Simulation summary

Formula	Symmetry	Method	Theoretical least direct gap [eV]	Theoretical band gap with spin-orbit coupling [eV]
Cd4TeS3	P-43m	HSE06	1.61	1.47